DFT results

* fresnoite (Ba$_{2}$TiSi$_{2}$O$_{8}$), (210) slab: band alignment (HSE06, as a correction to r²SCAN) (remark: from the mean of two faces 2.0 eV apart; about 0.8 eV less on a face of like energy; a learned potential puts a cut that couldn't be used 0.43 J/m² lower) HSE06 hole injection barrier from InP 1.85 eV, lower of the electron and hole barriers from InP (HSE06, most stable facet) 1.85 eV